r²SCAN gives the Hf 4f core level of GeHf3O8 (space group I-42m) (reference: hafnium, in space group 194) a binding energy from the valence band top of 14.39 eV, a binding energy shift of 0.19 eV, an initial state part of the shift of -1.74 eV and a screening part of the shift of 1.92 eV.
r²SCAN gives the Zn 2p core level of CdZn7Se8 (cadmium zinc selenide) (space group F-43m) (reference: zinc, in space group 194) a binding energy from the valence band top of 1021.21 eV, a binding energy shift of -0.59 eV, an initial state part of the shift of -1.73 eV and a screening part of the shift of 1.14 eV.
HSE predicts that the Mo 3d5/2 core level of β′-MoO3 has a binding energy from the valence band top of 228.85 eV.
r²SCAN gives the Cu 2p core level of CuO12P3Ti2 (space group R-3c) (reference: copper, in space group 225) a binding energy from the valence band top of 931.55 eV, a binding energy shift of -1.15 eV, an initial state part of the shift of -3.28 eV and a screening part of the shift of 2.13 eV.
HSE gives the O 1s core level of α-Fe2O3 (space group R-3c) a binding energy from the valence band top of 526.85 eV.
r²SCAN predicts that the Se 3d core level of monoclinic As2Se3 (reference: 2H-NbSe2, in space group 194) has a binding energy from the valence band top of 53.60 eV, a binding energy shift of 0.50 eV, an initial state part of the shift of 0.15 eV and a screening part of the shift of 0.36 eV.
r²SCAN gives the Zn 2p core level of kesterite Cu2ZnGeS4 (space group I-4) (reference: zinc, in space group 194) a binding energy from the valence band top of 1021.95 eV, a binding energy shift of 0.15 eV, an initial state part of the shift of -0.83 eV and a screening part of the shift of 0.98 eV.
r²SCAN gives the Ta 4f core level of LaTa7O19 (lanthanum tantalum oxide) (space group P-6c2) (reference: tantalum, in space group 229) a binding energy from the valence band top of 23.61 eV, a binding energy shift of 2.01 eV, an initial state part of the shift of 0.31 eV and a screening part of the shift of 1.70 eV.
HSE gives the Mo 3d5/2 core level of 2H-MoSe2 (space group P6_3/mmc) a binding energy from the valence band top of 227.10 eV.
r²SCAN predicts that the Si 2p core level of AgAlO6Si2 (space group C2/c) (reference: silicon, in space group 227) has a binding energy from the valence band top of 101.07 eV, a binding energy shift of 2.28 eV, an initial state part of the shift of -0.20 eV and a screening part of the shift of 2.49 eV.
r²SCAN gives the Ga 2p core level of rhombohedral GaLaO3 (space group R-3c) (reference: gallium, in space group 64) a binding energy from the valence band top of 1115.01 eV, a binding energy shift of -1.39 eV, an initial state part of the shift of -3.38 eV and a screening part of the shift of 1.99 eV.
r²SCAN gives the Sc 2p core level of orthorhombic GdO3Sc (reference: scandium, in space group 194) a binding energy from the valence band top of 397.96 eV, a binding energy shift of -0.34 eV, an initial state part of the shift of -2.95 eV and a screening part of the shift of 2.60 eV.
r²SCAN predicts that the Si 2p core level of FNSi (space group Pmn2_1) (reference: silicon, in space group 227) has a binding energy from the valence band top of 100.58 eV, a binding energy shift of 1.79 eV, an initial state part of the shift of -0.37 eV and a screening part of the shift of 2.16 eV.
r²SCAN gives the Zn 2p core level of Ge3O8Zn2 (space group P4_332) (reference: zinc, in space group 194) a binding energy from the valence band top of 1019.45 eV, a binding energy shift of -2.35 eV, an initial state part of the shift of -4.60 eV and a screening part of the shift of 2.25 eV.
HSE predicts that the Ba 3d5/2 core level of intermetallic BaCaSn (space group Pnma) has a binding energy from the valence band top of 776.07 eV.
HSE predicts that the O 1s core level of monoclinic wolframite-type CuWO4 (space group P2/c) has a binding energy from the valence band top of 526.95 eV.
r²SCAN gives the O 1s core level of HfSiO4 (space group I41/amd) (reference: IrO2, in space group 136) a binding energy from the valence band top of 528.65 eV, a binding energy shift of -1.35 eV, an initial state part of the shift of -3.68 eV and a screening part of the shift of 2.33 eV.
HSE gives the O 1s core level of spinel Fe2MnO4 (space group Fd-3m) a binding energy from the valence band top of 527.97 eV.
HSE gives the Bi 4f7/2 core level of sillenite Bi12O20Ti a binding energy from the valence band top of 155.34 eV.
r²SCAN gives the Mg 2p core level of Cu2MgS4Si (space group Pmn2_1) (reference: magnesium, in space group 194) a binding energy from the valence band top of 50.68 eV, a binding energy shift of 1.18 eV, an initial state part of the shift of -0.12 eV and a screening part of the shift of 1.31 eV.
r²SCAN predicts that the P 2p core level of Ag3PSe4 (space group Pmn2_1) (reference: CoP, in space group 62) has a binding energy from the valence band top of 130.95 eV, a binding energy shift of 1.45 eV, an initial state part of the shift of 0.94 eV and a screening part of the shift of 0.50 eV.
HSE gives the O 1s core level of Ge3Sb2O9 (space group P63/m) a binding energy from the valence band top of 528.38 eV.
HSE gives the Sr 3d5/2 core level of SrCu3Sn4O12 (strontium copper tin oxide) (space group Im-3) a binding energy from the valence band top of 129.47 eV.
HSE gives the K 2p3/2 core level of KMoO3(IO3) (space group P21/c) a binding energy from the valence band top of 288.89 eV.
r²SCAN predicts that the Cu 2p core level of BaCu3InS4 (barium copper indium sulfide) (space group Ama2) (reference: copper, in space group 225) has a binding energy from the valence band top of 932.54 eV, a binding energy shift of -0.16 eV, an initial state part of the shift of -1.29 eV and a screening part of the shift of 1.13 eV.
r²SCAN gives the Al 2p core level of AlPS4 (space group P-42c) (reference: aluminium, in space group 225) a binding energy from the valence band top of 73.18 eV, a binding energy shift of 0.48 eV, an initial state part of the shift of -0.93 eV and a screening part of the shift of 1.42 eV.
HSE predicts that the O 1s core level of CuSiO3 (space group Pmma) has a binding energy from the valence band top of 528.39 eV.
r²SCAN gives the Zn 2p core level of zinc-blende ZnS (space group F-43m) (reference: zinc, in space group 194) a binding energy from the valence band top of 1020.94 eV, a binding energy shift of -0.86 eV, an initial state part of the shift of -2.09 eV and a screening part of the shift of 1.23 eV.
HSE predicts that the Al 2p3/2 core level of CuAu-ordered GaAlAs2 (space group P-4m2) has a binding energy from the valence band top of 72.75 eV.
HSE gives the Au 4f7/2 core level of AsAuO4 (space group C2/c) a binding energy from the valence band top of 83.22 eV.
HSE gives the Cs 3d5/2 core level of CsNaSnO3 (space group Cmcm) a binding energy from the valence band top of 718.40 eV.
r²SCAN predicts that the Y 3d core level of PS4Y (space group I4_1/acd) (reference: yttrium, in space group 194) has a binding energy from the valence band top of 156.82 eV, a binding energy shift of 1.02 eV, an initial state part of the shift of -0.30 eV and a screening part of the shift of 1.32 eV.